Simulation summary

## monoclinic CrPS4 [C2/m]
r²SCAN+rVV10 results
shear modulus: 21 GPa
Young's modulus: 52 GPa

## monoclinic NbMoSn2 [P21]
r2SCAN results
E_form: 0.08 eV per atom

## TiVBe4 [F-43m]
r2SCAN results
mass density: 3.57 g/cm3
E_hull (compound itself excluded from the hull): -13 meV per atom
cohesive energy: 4.36 eV per atom
electronic density of states at the Fermi level N(EF): 0.34 per eV per atom

## NiAl3SiN5 [P42mc]
r2SCAN results
volume per atom: 10.1 Å3/atom